crystal, case, functional, remark, binding energy Eb of the hafnium 4f7/2 level with respect to the vacuum level of the surface without adsorbates (calibrated to one measured line) [eV]
F-terminated m-HfO₂(1̄11) (18.3 F nm⁻²), "surface Hf atom (bonded to 3 O, 4 F and H; 2.2 Å below the adsorbate-free surface's top heavy atom) beside intact adsorbed ZnEt2, coverage 0.76 per nm²", PBEsol ΔSCF on r²SCAN+rVV10 geometries, "its lab check passed, but had no case like this; the surface is metastable, as it has a lower form; its calibration, in a metal, may not carry over; a bond of the surface opens; less sure, as electrons probably drifted into a level that the hole pulls down; less sure for a transition metal in a compound", 24.05